[HSE06 on r2SCAN geometries] amorphous indium-gallium oxide (1:1 In:Ga), O atom (neighbours In at 2.17 Å (which has 5 O), In at 2.18 Å (4 O), In at 2.25 Å (6 O), In at 2.51 Å (6 O); 2.57 Å from the defect) at an O vacancy holding one H (charge +1; as H on metal; the missing O was bonded to 3 In; nearest metals In at 2.0 Å, In at 2.1 Å, In at 2.5 Å, Ga at 3.2 Å and In at 3.5 Å) (remark: such values missed their lab check; a learned potential made the glass): ¹⁷O quadrupole coupling constant (C_Q) = 3.16 MHz, EFG asymmetry parameter η = 0.70
[r2SCAN] non-crystalline InGaZnO4, O atom (bonded to 2 Ga and 1 Zn at 1.85 to 1.94 Å), undefected host, quenched structure no. 5 (remark: such values missed their lab check; a learned potential made the glass): ¹⁷O quadrupole coupling constant (C_Q) = 5.21 MHz, EFG asymmetry parameter η = 0.42
[HSE06 on r2SCAN geometries] amorphous In-Ga oxide (In:Ga = 3:1), O atom (bonded to 2 In and 1 Ga; to 3 In and 1 Ga without the defect; 2.02 Å from the defect) at interstitial H (charge -1; as a hydroxyl; nearest metals In at 2.5 Å, In at 2.7 Å, In at 2.7 Å, In at 2.7 Å and In at 2.8 Å) (remark: such values missed their lab check; a learned potential made the glass; it may ionize in a larger cell; metals trap two of the electrons, and in HSE06 such forms are almost never as stable as charge +1): ¹⁷O quadrupole coupling constant (C_Q) = 4.23 MHz
[r2SCAN] amorphous Ga2O3, O atom (bonded to 3 Ga; 2.64 Å from the defect) at an O vacancy holding one H (charge +1; as H on metal; the missing O was bonded to 3 Ga; nearest metals Ga at 1.8 Å, Ga at 2.0 Å, Ga at 2.9 Å, Ga at 3.0 Å and Ga at 3.4 Å) (remark: such values missed their lab check; a learned potential made the glass): ¹⁷O quadrupole coupling constant (C_Q) = 4.92 MHz, EFG asymmetry parameter η = 0.40
[HSE06 on r2SCAN geometries] amorphous In-Ga-Zn oxide (In:Ga:Zn = 1:2:1), O atom (bonded to 2 Ga and 1 Zn; 3.36 Å from the defect) at an O vacancy holding one H (charge +1; as H on metal; the missing O was bonded to 1 Ga and 3 Zn; nearest metals Zn at 1.7 Å, Zn at 1.9 Å, Zn at 2.1 Å, Ga at 2.7 Å and In at 3.5 Å) (remark: such values missed their lab check; a learned potential made the glass): ¹⁷O quadrupole coupling constant (C_Q) = 5.50 MHz
[HSE06 on r2SCAN geometries] a-InGaZnO (In:Ga:Zn = 2:2:1), O atom (bonded to 1 In and 2 Ga at 1.86 to 2.14 Å), undefected host, quenched structure no. 6 (remark: such values missed their lab check; a learned potential made the glass): ¹⁷O quadrupole coupling constant (C_Q) = 3.53 MHz
[HSE06 on r2SCAN geometries] a-InGaZnO (In:Ga:Zn = 5:1:6), O atom (bonded to 2 In and 2 Zn at 1.94 to 2.23 Å), undefected host, quenched structure no. 2 (remark: such values missed their lab check; a learned potential made the glass): ¹⁷O quadrupole coupling constant (C_Q) = 2.78 MHz
[HSE06 on r2SCAN geometries] amorphous indium-gallium oxide (1:2 In:Ga), O atom (bonded to 2 In and 2 Ga; 3.18 Å from the defect) at an O vacancy holding one H (charge +1; as H on metal; the missing O was bonded to 1 In and 3 Ga; nearest metals Ga at 2.1 Å, Ga at 2.1 Å, In at 2.2 Å, Ga at 2.4 Å and Ga at 3.2 Å) (remark: such values missed their lab check; a learned potential made the glass): ¹⁷O quadrupole coupling constant (C_Q) = 2.74 MHz
[r2SCAN] a-InGaZnO (In:Ga:Zn = 3:1:1), O atom (bonded to 2 In and 1 Ga; 3.83 Å from the defect) at interstitial H (charge -1; as a hydroxyl; nearest metals Ga at 2.5 Å, In at 2.7 Å, In at 3.0 Å, In at 3.0 Å and In at 3.3 Å) (remark: such values missed their lab check; a learned potential made the glass; it may ionize in a larger cell; metals trap two of the electrons, and in HSE06 such forms are almost never as stable as charge +1; includes a lasting rearrangement of the glass): ¹⁷O quadrupole coupling constant (C_Q) = 3.48 MHz, EFG asymmetry parameter η = 0.82
[LAK on r2SCAN geometries] a-InGaZnO (In:Ga:Zn = 3:1:2), O atom (bonded to 3 In and 1 Ga; 3.73 Å from the defect) at interstitial H (charge -1; as H on metal; nearest metals Ga at 1.6 Å, In at 2.2 Å, Zn at 3.2 Å, Zn at 3.3 Å and Zn at 3.3 Å) (remark: such values missed their lab check; a learned potential made the glass; usually not the lowest form at this charge): ¹⁷O quadrupole coupling constant (C_Q) = 3.33 MHz
[HSE06 on r2SCAN geometries] a-InGaZnO (In:Ga:Zn = 2:1:2), O atom (of a hydroxyl; neighbours Ga at 2.00 Å (which has 5 O), In at 2.22 Å (6 O), In at 2.26 Å (5 O); H at 0.983 Å; 0.98 Å from the defect) at interstitial H (charge -1; as a hydroxyl; nearest metals Ga at 2.3 Å, In at 2.4 Å, Zn at 2.7 Å, In at 2.7 Å and Zn at 2.8 Å) (remark: such values missed their lab check; a learned potential made the glass; it may ionize in a larger cell; metals trap two of the electrons, and in HSE06 such forms are almost never as stable as charge +1): ¹⁷O quadrupole coupling constant (C_Q) = -4.99 MHz, EFG asymmetry parameter η = 0.22
[r2SCAN] amorphous In-Ga-Zn oxide (In:Ga:Zn = 1:1:2), O atom (bonded to 2 In, 1 Ga and 1 Zn; 2.99 Å from the defect) at interstitial H (charge -1; as H on metal; nearest metals Zn at 1.5 Å, In at 2.0 Å, In at 3.3 Å, Zn at 3.6 Å and In at 3.7 Å) (remark: such values missed their lab check; a learned potential made the glass; usually not the lowest form at this charge; includes a lasting rearrangement of the glass; the sign means little, as η is near 1): ¹⁷O quadrupole coupling constant (C_Q) = 1.41 MHz, EFG asymmetry parameter η = 0.94
[r2SCAN with semicore states] non-crystalline In2O3, O atom (bonded to 3 In at 2.03 to 2.07 Å) (the lower in coupling of 2 such), undefected host, quenched structure no. 2 (remark: such values missed their lab check; a learned potential made the glass): ¹⁷O quadrupole coupling constant (C_Q) = 4.72 MHz
[r2SCAN] a-InGaZnO (In:Ga:Zn = 1:3:2), O atom (bonded to 2 Ga and 1 Zn; 2.33 Å from the defect) at interstitial H (charge -1; as H on metal; nearest metals Ga at 1.5 Å, Zn at 2.6 Å, Ga at 3.0 Å, Ga at 3.0 Å and Ga at 3.1 Å) (remark: such values missed their lab check; a learned potential made the glass; usually not the lowest form at this charge): ¹⁷O quadrupole coupling constant (C_Q) = 6.01 MHz, EFG asymmetry parameter η = 0.13
[HSE06 on r2SCAN geometries] amorphous indium-zinc oxide (1:1 In:Zn), O atom (bonded to 2 In and 2 Zn at 1.87 to 2.18 Å), undefected host, quenched structure no. 3 (remark: such values missed their lab check; a learned potential made the glass): ¹⁷O quadrupole coupling constant (C_Q) = 1.91 MHz
[r2SCAN] a-InGaZnO (In:Ga:Zn = 1:4:1), O atom (bonded to 3 Ga; 3.41 Å from the defect) at interstitial H (charge -1; as a hydroxyl; nearest metals Ga at 2.4 Å, Ga at 2.4 Å, Ga at 2.5 Å, In at 2.7 Å and In at 2.9 Å) (remark: such values missed their lab check; a learned potential made the glass; metals trap two of the electrons, and in HSE06 such forms are almost never as stable as charge +1; includes a lasting rearrangement of the glass): ¹⁷O quadrupole coupling constant (C_Q) = 4.43 MHz, EFG asymmetry parameter η = 0.72